At the r2SCAN meta-GGA level, MgNiIn (space group P21/m) shows a ⟨V_Bader⟩(Mg) of 7.6 Å^3, a ⟨V_Bader⟩(Ni) of 22.9 Å^3 and a ⟨V_Bader⟩(In) of 26.4 Å^3.

At the r2SCAN meta-GGA level, Mn2ScSe3 (space group C2/m) shows a ⟨V_Bader⟩(Mn) of 12.5 Å^3, a ⟨V_Bader⟩(Sc) of 11.2 Å^3 and a ⟨V_Bader⟩(Se) of 28.3 Å^3.

At the r2SCAN meta-GGA level, Sr3AgBiO6 (space group R-3c) shows a ⟨V_Bader⟩(Ag) of 20.1 Å^3, a ⟨V_Bader⟩(Sr) of 16.9 Å^3, a ⟨V_Bader⟩(Bi) of 11.9 Å^3 and a ⟨V_Bader⟩(O) of 14.7 Å^3.

At the r2SCAN meta-GGA level, VNi14Si (space group P4/mmm) shows a ⟨V_Bader⟩(V) of 8.9 Å^3, a ⟨V_Bader⟩(Ni) of 10.7 Å^3 and a ⟨V_Bader⟩(Si) of 10.8 Å^3.